First-principles data

Ca3SbBO3 in P6_3/mmc by HSE06 => calculated VBM–CBM gap 2.89 eV
Ta2BaSe6 in P-31m by r²SCAN+rVV10 shifted to the HSE06 gap => static refractive index n(0) 3.05, electronic contribution to the dielectric constant 9.33, index of refraction n for 589 nm light 3.85, static electronic birefringence 0.189, birefringence at a wavelength of 589 nm 0.337, photon energy at which the direct absorption coefficient reaches 1 μm⁻¹ 1.71 eV
AlPtIrMn in I-4m2 by r2SCAN => Bader volume averaged over Mn sites 9.6 Å^3, Bader volume averaged over Ir sites 21.3 Å^3, Bader volume averaged over Pt sites 20.6 Å^3, Bader volume averaged over Al sites 5.0 Å^3
Ti3Si in I4/mmm by r2SCAN => resistivity × MFP, worst axis 15.3 ×10⁻¹⁶ Ω m²
CaTaSbO6 in P-31c by r²SCAN shifted to the HSE06 gap => static refractive index n(0) 1.91, electronic contribution to the dielectric constant 3.64, index of refraction n for 589 nm light 1.94, static electronic birefringence 0.122, birefringence at a wavelength of 589 nm 0.132, reciprocal dispersive power 37
Ga2SbP in I-42d by r2SCAN => 4s-projected electron count per Ga site in the occupied bands 1.1, occupied Ga 4s band centre relative to the VBM -7.10 eV, 4p-projected electron count per Ga site in the occupied bands 1.9, 5s-projected electron count per Sb site in the occupied bands 1.4, occupied Sb 5s band centre relative to the VBM -9.36 eV, 5p-projected electron count per Sb site in the occupied bands 3.4
Tl2U3TiO12 in R-3m by r²SCAN shifted to the HSE06 gap + spin-orbit coupling => photon energy at which the direct absorption coefficient reaches 1 μm⁻¹ 3.39 eV, calculated optical absorption onset relative to Eg 0.37 eV, photon energy at which the direct absorption coefficient reaches 10 μm⁻¹ 4.16 eV, direct optical absorption coefficient α at λ = 589 nm 0.00 per μm, ideal solar cell efficiency for a 0.5 μm thick absorber with direct absorption only 1.7 %
Ga2RhTa in P4/mmm by r2SCAN => DOS at EF 0.32 per eV per atom
MoMgSr2O6 in Fm-3m by r2SCAN => Pugh's ductility index (B/G) 1.58, longitudinal elastic wave velocity (vl) 7.09 km s⁻¹, shear wave velocity 4.15 km s⁻¹, average speed of sound 4.60 km s⁻¹, θD 594 K, minimum lattice thermal conductivity 1.6 W/(m K)
Nb4IrS8 in P6_3/mmc by HSE06 => calculated Eg (with SOC) 0.00 eV
Ca2Rh5Ge4 in Fmmm by r2SCAN => 4d-projected electron count per Rh site in the occupied bands 8.5, occupied Rh 4d band centre relative to EF -2.83 eV, 4s-projected electron count per Ge site in the occupied bands 1.4, occupied Ge 4s band centre relative to EF -9.45 eV, 4p-projected electron count per Ge site in the occupied bands 2.8, occupied Ge 4p band centre relative to EF -3.87 eV
InGdPo2 in R-3m by r²SCAN+rVV10 => E_hull 21 meV per atom, crystal binding energy relative to isolated atoms 3.83 eV/atom, density 8.00 g/cm³, formation enthalpy with spin-orbit coupling -0.780 eV/atom
SnPdPr in P-62m by r2SCAN (remark: metallic, and in good metals electrons carry most of the heat) => Pugh's ductility index (B/G) 2.11, longitudinal elastic wave velocity (vl) 4.19 km s⁻¹, shear wave velocity 2.25 km s⁻¹, average speed of sound 2.52 km s⁻¹, θD 262 K, minimum lattice thermal conductivity 0.59 W/(m K)
EuNpO4(OH)·H2O in P-1 by r2SCAN => DOS at EF 0.54 per eV per atom
ZnNi2Y6 in Immm by r2SCAN => Bader volume averaged over Y sites 21.9 Å^3, Bader volume averaged over Ni sites 27.1 Å^3, Bader volume averaged over Zn sites 37.2 Å^3
NaNi(SO4)2 in C2/m by r²SCAN+U => Ni atomic magnetic moment μ(Ni) 1.52 μB
tetragonal SrCsCl3 by r²SCAN+rVV10 => Pugh's ductility index (B/G) 2.32, longitudinal elastic wave velocity (vl) 3.48 km s⁻¹, shear wave velocity 1.82 km s⁻¹, average speed of sound 2.04 km s⁻¹, θD 186 K, minimum lattice thermal conductivity 0.37 W/(m K)
OsK3Br2F6 in C2/m by r2SCAN => spacing between the uppermost valence band and the next one of like spin 0.00 eV
AlRu2Ge in Pmma by r2SCAN => imaginary part of the interband dielectric function at 0.5 eV 27, imaginary part of the interband dielectric function at 0.75 eV 8.2, imaginary part of the interband dielectric function at 1 eV 3.9, imaginary part of the interband dielectric function at 1.25 eV 2.4, imaginary part of the interband dielectric function at 1.5 eV 2.3, imaginary part of the interband dielectric function at 2 eV 6.2
BiSr4O6 in R-3c by r2SCAN => Bi-site Vzz -5.97 ×10²¹ V/m², η of the EFG at Bi 0.00, modulus of the bismuth nuclear quadrupole coupling e²Qq/h 60.9 MHz, highest nuclear quadrupole resonance frequency of bismuth 10.2 MHz, O-site Vzz 5.56 ×10²¹ V/m², η of the EFG at O 0.28
Tb5C2Br9 in P21/c by HSE06 (remark: 4f levels left out) => calculated smallest direct gap 1.31 eV
In2Au8Si in Cm by r2SCAN => N(EF) with SOC 0.28 per eV per atom
BaCaGa2Al2 in P-3m1 by r2SCAN => imaginary part of the interband dielectric function at 0.5 eV 42, imaginary part of the interband dielectric function at 0.75 eV 20, imaginary part of the interband dielectric function at 1 eV 17, imaginary part of the interband dielectric function at 1.25 eV 21, imaginary part of the interband dielectric function at 1.5 eV 20, imaginary part of the interband dielectric function at 2 eV 11
AuAgLaGe2 in I-4m2 by r2SCAN => average La Bader charge 1.59 e, average Ag Bader charge -0.19 e, average Au Bader charge -0.76 e, average Ge Bader charge -0.32 e